First-principles data

NiPtGeSi (space group Pm, No. 6) by r2SCAN -> average Ni-site bond length (10 nearest neighbors) 2.573 Å
Ga3Ni2Mg2 (space group C2/m, No. 12) by r2SCAN -> average Ni-site bond length (10 nearest neighbors) 2.582 Å